With RPBE//r2SCAN+rVV10, we obtain for the reaction HF(g) → HF(surface, split or whole) on initially bare InP(110), after adsorbing 2.0 HF per nm² (1.47 nm² cell) (remark: r2SCAN+rVV10 missed its lab check on metals; a rebuilt layer, which a real surface needn't reach) a mean reaction energy between zero coverage and this coverage of -0.68 eV and an average reaction energy from 0.7 per nm² to this coverage of -0.73 eV.
With r2SCAN+rVV10, we obtain for a substrate-free ZrO2 film 5 cation layers thick, cut parallel to the (-111) plane of the monoclinic P21/c crystal (with 1 NH3 taken up on each face per 44 Å² cell) (remark: not checked against measurements; sensitive to the arrangement of H) a size of the vacuum-level shift from one face to the other of 0.00 eV and an ionisation energy change ΔIE from the bare film (bulk band-edge reference, two-face average) of -1.48 eV.
Calculations on the homogeneous gas reaction in which Ru(C6H6) oxidatively adds SiH2Cl2 to afford RuH(SiHCl2)(C6H6) with r2SCAN-D4//ωB97X-D3(BJ) (ωB97X-V for some structures) (remark: the same calculation in ωB97M-V missed its lab check on transition metals' reaction enthalpies) yield an enthalpy change of the reaction at 298 K of -269.5 kJ/mol.
Calculations on the removal of one surface atom as H2O(g) on clean surface of amorphous InGaZnO4 following hydrogen adsorption to a coverage of 5.2 atoms/nm² (1.16 nm² cell) with RPBE//r2SCAN+rVV10 (remark: not checked against measurements; a rebuilt layer, which a real surface needn't reach; an upper bound; one patch of a glass that a learned potential made) yield a removal energy of the most easily removed site found, with surface species providing any ligands of 0.89 eV.
Calculations on [Mo(cyclo-CCHCHCHCHCH)(C6H6)] adsorbed on the (110) surface of molybdenum with optB88-vdW//rev-vdW-DF2 (remark: the same calculation in rev-vdW-DF2 missed its lab check) yield an E_form (ref. Mo(s), CH4(g), H2(g)) of 9.50 eV.
Calculations on the gas-phase reaction Ni(EtCp)2 + HF → Ni(EtCp)F + EtCpH with r2SCAN-D4//PBE0-D3(BJ) (remark: not checked against measurements) yield a reaction enthalpy ΔH_r at T = 298 K of 62.4 kJ/mol.
Calculations on a two-atom system of uncharged O and Cs in free space (lowest electronic state found, relative to the separate atoms) with scalar-relativistic Hartree-Fock (remark: not checked against measurements) yield an interaction energy at a separation of 1.1 Å of 45.26 eV, an interaction energy at a separation of 1.2 Å of 27.13 eV, an interaction energy at a separation of 1.3 Å of 16.28 eV, an interaction energy at a separation of 1.4 Å of 9.853 eV, an interaction energy at a separation of 1.5 Å of 6.060 eV and an interaction energy at a separation of 1.6 Å of 3.755 eV.
Calculations on the gas-phase dissociative electron attachment e⁻ + SbMe3 → SbMe2 + CH3⁻ with ωB97M-V//ωB97X-D3(BJ) (remark: not checked against measurements) yield a thermochemical threshold at 0 K of 2.45 eV.
Calculations on bis(tert-butylimido)bis(dimethylamido)molybdenum adsorbed on a full inhibitor layer of aniline (bound by aniline + OH* → C6H6N* + H2O; 4.5 per nm²), less one molecule per cell, on amorphous Al2O3 with 7.2 OH per 100 Å² of surface (1.11 nm² cell, gas at 10 Pa) with transition-state theory on r2SCAN+rVV10 (remark: not checked against measurements; crowded by its periodic images; one patch of a glass that a learned potential made; the slab has a lower form; with estimated vibrations) yield a base-10 logarithm of the equilibrium fractional coverage of the intact adsorbate at 250 °C, without reactions of -8.4.
With B2GP-PLYP-D3(BJ)//ωB97X-D3(BJ), we obtain for the gas-phase ion-pair formation e⁻ + ReO2Me → Re(O)Me⁺ + O⁻ + e⁻ (remark: not checked against measurements; a ground state's spin is unsure) a thermochemical threshold at 0 K of 14.16 eV.
Calculations on the N–Si complex (N_O–Si_Hf) in monoclinic HfO2 [P2_1/c] (charge +2, spin 1/2, on the O site with 3 Hf at a mean 2.08 Å, about C1 symmetry, nucleus: O with 1 N at 1.36 Å and 2 Hf at 2.07 to 2.18 Å, 1.36 Å from the atom with the most spin) with HSE yield an isotropic ¹⁷O hyperfine constant A_iso of -19.1 MHz, a uniaxial hyperfine constant b of the oxygen-17 nucleus (A∥ = a + 2b) of -31.6 MHz, an electric quadrupole interaction constant eQV_zz/h of O-17 of -11.0 MHz, a quadrupole asymmetry parameter of 0.13, a spin density integrated over the atom's Voronoi cell of 0.172 electrons and a site-projected net spin of s character (PAW sphere) of 0.003 electrons.
With r2SCAN+rVV10, we obtain for an I atom (bonded to Si, and to Ru of the surface) of intact adsorbed SiH2I2 on Ru(0001)-(2×2) with 0.25 ML of O in hcp sites (coverage 0.99 per nm²) (remark: at best metastable, as a reacted form is lower) a d_I-Si of 2.75 Å, an I(adsorbate)-Ru(surface) bond distance of 2.68 Å and a vertical position with respect to the top non-H surface atom prior to adsorption of 1.5 Å.
Calculations on Li on Ga's site in beta-Ga2O3 [C2/m] (in its lowest form at each charge) with DD-r2SCAN (remark: not checked against measurements) yield a relaxation volume ΔV_rel of the 0 charge state of 2.6 Å^3.
With r²SCAN, we obtain for B substituting for Si at the coincidence interface of tetragonal WSi2(110) with Ta-terminated WC-type TaN(0001) (substituting on the most compressed Si site, one solute atom per 0.71 nm², matched at 4:9 surface cells, rotated by 0.2°, TaN strained by 3.1% and 2.3%) (remark: not checked against measurements; an idealized interface, with no sites tried inside the TaN) a ΔE_seg from a substitutional site in bulk WSi2 (negative = attractive) of -0.24 eV.
With r2SCAN-D4/SMD//B3LYP-D4, we obtain for the aqueous cleavage of the B-O bond of B(OH)2-OSi(OH)3 (a cluster model of borosilicate glass) by OH⁻ with N(CH3)4⁺ (3 further explicit waters, etchant at 1 mol/L, its parts already together, associative path) (remark: this method missed its lab check) a Gibbs free energy of the reactant complex relative to the separated reactants at 25 °C of -34.3 kJ/mol, an activation free energy ΔG‡ from the isolated reactants to TS1 at 25 °C (H transfer with formation of the B-O bond) of 0.4 kJ/mol, a G(adduct intermediate) − G(separated reactants) at 25 °C of -34.2 kJ/mol, a relative free energy of TS2 at 25 °C (B-O cleavage, separated reactants taken as zero) of -0.7 kJ/mol and a ΔG(separated reactants → product complex) at 25 °C of -36.7 kJ/mol.
Calculations on the etch step (*O)2Si(CH3)2 + HF(g) → (*O)SiF(CH3)2 + *OH (HF breaking the Si-O back bond) on amorphous SiO2 functionalized with Si-CH3 at 4.1 groups per nm² (at the Si that starts bonded to O at 1.64, O at 1.65, C at 1.84 and C at 1.85 Å, whose 1.65 Å bond breaks, 1.45 nm² cell) with r2SCAN+rVV10 (remark: may include the release of crowding strain; one patch of a glass that a learned potential made; one site of one small amorphous model; charges from the smooth valence density) yield a combined Bader charge of the atoms originally in the gas phase, with the products still adsorbed of -0.19 e.
With r2SCAN + dilute-defect thermodynamics with r2SCAN vibrations, we obtain for the Ca vacancy in CaSi2 (calcium silicide) [R-3m] (remark: this method missed its lab check on diffusion in compounds) a log10 of the equilibrium defect site fraction (per lattice site) at 400 °C, on-stoichiometry of -6.9, a log10 of the equilibrium defect concentration per lattice site at 400 °C with 0.2 at.% excess Ca of -15.8 and a log10 of the equilibrium defect concentration per lattice site at 400 °C with 0.2 at.% excess Si of -2.5.
With ωB97M-V/C-PCM//B3LYP-D4, we obtain for the aqueous cleavage of the Si-O bond of Si(NH2)3-OSiH3 (a cluster model of silicon oxynitride) by water (helped by H3PO4) (3 further explicit waters, etchant at 1 mol/L, associative path) (remark: this method missed its lab check; probably overstates the barrier, as another protonated group would leave first) a ΔG‡(25 °C, largest rise from reactants or any earlier minimum, incl. off-path) of 110.6 kJ/mol and a per-bond log10 TST rate (rate in s⁻¹) for 1 M etchant at T = 25 °C of -6.6.
Calculations on the gas-phase reaction WOI2 → WI2 + O with r2SCAN-D4//PBE0-D3(BJ) (remark: not checked against measurements) yield a reaction enthalpy Δ_rH at T = 298 K of 744.5 kJ/mol.
With RPBE//rev-vdW-DF2, we obtain for the elementary step CHNH* + * → CNH* + H* on Cu(111) (remark: not checked against measurements) an energy change of the surface reaction, each species adsorbed on its own of 0.02 eV.
With r2SCAN+rVV10, we obtain for single Rh atom on freestanding 1H-phase MoS2 monolayer with both S atoms removed from each of two neighbouring columns (where it lands, in a periodic sheet of 77 atoms) a HOMO energy relative to the vacuum level on the atom's side of -5.65 eV and an E_LUMO − E_vac (atom side) of -5.11 eV.
Calculations on the aqueous cleavage of the Si-Si bond of SiH2(OH)-SiH2CH3 (a cluster model of carbon-doped silicon) by HF (3 further explicit waters, etchant at 1 mol/L, associative path) with PBE0-D3(BJ)/SMD//B3LYP-D4 (remark: this method missed its lab check) yield an overall free-energy barrier ΔG‡ (25 °C, largest climb from the reactants or any earlier minimum) of 102.9 kJ/mol and a per-bond log10 TST rate (rate in s⁻¹) for 1 M etchant at T = 25 °C of -5.2.
Calculations on a two-atom system of uncharged Ne and Bi in free space (lowest electronic state found, relative to the separate atoms) with scalar-relativistic Hartree-Fock (remark: not checked against measurements; lacks spin-orbit coupling, which matters here) yield an interaction energy at a separation of 1.5 Å of 14.30 eV, an interaction energy at a separation of 1.6 Å of 10.11 eV, an interaction energy at a separation of 1.8 Å of 5.611 eV, an interaction energy at a separation of 2 Å of 3.283 eV, an interaction energy at a separation of 2.2 Å of 1.879 eV and an interaction energy at a separation of 2.4 Å of 1.082 eV.
With TASK on r2SCAN geometries, we obtain for heavily doped InP (F-43m) with 3.7% substitution of P by S ([S] = 7.3×10²⁰ cm⁻³) (periodic array of neutral dopants, at the undoped r2SCAN+rVV10 lattice, no spin-orbit coupling) (remark: not checked against measurements) a n/N_D of 1.
With r2SCAN+rVV10, we obtain for Sr-substituted wurtzite ZnO (33.3% cation-site substitution) (stress-free, one quasi-random Zn32Sr16O48 cell) a crystal volume per cation-sublattice site of 28.00 Å^3, a lattice parameter ratio c/a of 1.566 and a mean u parameter of 0.3889.
Calculations on an isolated pair of neutral Sn atoms (lowest electronic state found) with scalar-relativistic r2SCAN yield an E(next) − E(lowest) for the electron configurations found at R = 0.35 Å of 0.21 eV, an E(next) − E(lowest) for the electron configurations found at R = 0.4 Å of 0.12 eV, an E(next) − E(lowest) for the electron configurations found at R = 0.45 Å of 0.52 eV, an E(next) − E(lowest) for the electron configurations found at R = 0.6 Å of 0.59 eV, an E(next) − E(lowest) for the electron configurations found at R = 0.7 Å of 0.01 eV and an E(next) − E(lowest) for the electron configurations found at R = 0.8 Å of 0.35 eV.
With r2SCAN+rVV10, we obtain for AlMe2Cl adsorbed on fluorinated wurtzite ZnO(0001), with 5.6 bridging F per nm² (coverage 0.92 per nm², intact) (remark: the slab has an unscreened polarization field; at best metastable, as a reacted form is lower in r2SCAN+rVV10; a bond of the surface opens) a deformation energy of the surface of 1.08 eV, a ΔE_def of the adsorbate of 0.79 eV, an interaction energy of the deformed adsorbate and surface of -4.43 eV and a change in nonlocal dispersion energy on adsorption of -0.36 eV.
Calculations on gaseous MoCl2(OEt) (name: dichloro(ethoxo)molybdenum) with ωB97M-V//ωB97X-D3(BJ) yield a Mo 4d weight in the excess-electron MO of the relaxed anion of 67 %, a Cl 3p weight in the excess-electron MO of the relaxed anion of 16 %, an O 2p weight in the excess-electron MO of the relaxed anion of 5 %, a Mo 5s weight in the excess-electron MO of the relaxed anion of 4 %, a proportion of the added electron's orbital lying outside the occupied shells of the free atoms at the optimized anion geometry of 5 % and an RMS radius of the excess-electron orbital in the relaxed anion of 1.6 Å.
With optB88-vdW//rev-vdW-DF2, we obtain for the reaction CH3CH(CH3)NCHCNC(CH2)CH2* + O* → CH3CH(CH2)NCHCNC(CH2)CH2* + OH* on Ni(111) (remark: not checked against measurements) an energy change of the surface reaction, each species adsorbed on its own of 0.45 eV.
Calculations on the band of the Ge-Si stretch of SiH3 bonded to Ge (one mode per cell) at the reacting site after the step SiH3CH3(g) → SiH3* + CH3* (at neighbouring atoms of two dimers in one row (bare Ge and bare Ge)) on Si(001)-(2×1) slab with the remaining surface sites passivated by hydrogen (2.4 nm² cell) with GGA-PBEsol (remark: not checked against measurements; the product may have lower forms) yield an I_IR per cell (E ⊥ surface) of 0.0 km/mol.
Calculations on an H atom (of a hydroxyl; nearest O at 0.992 and 1.74 Å; its O has Ga at 2.06 Å (which has 5 O), Zn at 2.09 Å (5 O), Zn at 2.10 Å (4 O)) at interstitial H (charge -1; as a hydroxyl; nearest metals Zn at 2.5 Å, Ga at 2.5 Å, In at 2.8 Å, Zn at 2.8 Å and In at 3.0 Å) in amorphous oxide with a metal composition of In:Ga:Zn = 2:2:1 with r²SCAN (remark: such values missed their lab check, which had only other elements; a learned potential made the glass; metals trap two of the electrons, and in HSE06 such forms are almost never as stable as charge +1) yield a ²H quadrupolar coupling constant (C_Q) of 0.217 MHz and a η (EFG) of 0.05.
Calculations on the gas-phase EI fragmentation BHF + e⁻ → [BH]⁺ + F + 2e⁻ with CCSD(T)//ωB97X-D3(BJ) (remark: not checked against measurements) yield a thermochemical threshold at 0 K of 15.99 eV.